Simulation summary

When Ca2LuTaO6 [P2_1/c] is calculated with GGA-PBE, the density ρ is 6.75 g/cm³, the energy above the convex hull of competing phases is -5 meV atom⁻¹ and the cohesive energy per atom is 6.67 eV atom⁻¹.
Experiment gives CsPbCl3 (cubic perovskite, Pm-3m) a density of 4.168 g/cm³ (323 K, X-ray). When tetragonal caesium lead chloride is calculated with r2SCAN+rVV10, the density ρ is 4.28 g/cm³, the energy above the convex hull of competing phases is 13 meV atom⁻¹ and the cohesive energy per atom is 3.39 eV atom⁻¹.
When elpasolite Cs2NaLaF6 [Fm-3m] is calculated with r²SCAN, the density ρ is 4.54 g/cm³, the energy above the convex hull of competing phases is 21 meV atom⁻¹ and the cohesive energy per atom is 4.70 eV atom⁻¹.
When W2ReOsB2 [Fmm2] is calculated with r²SCAN, the density ρ is 17.99 g/cm³, the energy above the convex hull of competing phases is 105 meV atom⁻¹, the cohesive energy per atom is 7.51 eV atom⁻¹ and the density of states at the Fermi level is 0.40 per eV per atom.
We ran r²SCAN on TiPdP [P-62m] and found that its density ρ is 7.12 g/cm³, its cohesive energy per atom is 5.03 eV atom⁻¹ and its density of states at the Fermi level is 0.47 per eV per atom.
When ScCrZrO5 [Cmc2_1] is calculated with GGA-PBE, the density ρ is 4.29 g/cm³, the energy above the convex hull of competing phases is 68 meV atom⁻¹ and the cohesive energy per atom is 6.70 eV atom⁻¹.
We ran GGA-PBE on NaYIn2F6 [Fm-3m] and found that its density ρ is 4.19 g/cm³, its energy above the convex hull of competing phases is 78 meV atom⁻¹ and its cohesive energy per atom is 4.49 eV atom⁻¹.
When Ba2Bi2Se2S3 [Amm2] is calculated with r2SCAN+rVV10, the density ρ is 5.90 g/cm³, the energy above the convex hull of competing phases is 86 meV atom⁻¹ and the cohesive energy per atom is 3.97 eV atom⁻¹.
We ran r2SCAN+rVV10 on Ba4BiBr5 [P2/m] and found that its density ρ is 4.82 g/cm³, its energy above the convex hull of competing phases is 60 meV atom⁻¹ and its cohesive energy per atom is 4.06 eV atom⁻¹.
We ran r²SCAN on MnFe4B2P [I4/mcm] and found that its density ρ is 7.05 g/cm³, its energy above the convex hull of competing phases is 38 meV atom⁻¹, its cohesive energy per atom is 5.03 eV atom⁻¹ and its density of states at the Fermi level is 0.58 per eV per atom.
We ran r2SCAN+U on BaMnO(PO4) [C2/m] and found that its density ρ is 4.30 g/cm³ and its energy above the convex hull of competing phases is 110 meV atom⁻¹.
In experiments on SnF4 (I4/mmm), the cohesive energy is 3.69 eV per atom (heats of formation). In experiments on SnF4 (tetragonal, I4/mmm), the density is 4.78 g/cm³. When stannic fluoride [I4_122] is calculated with GGA-PBE, the density ρ is 2.36 g/cm³, the energy above the convex hull of competing phases is 33 meV atom⁻¹ and the cohesive energy per atom is 3.88 eV atom⁻¹.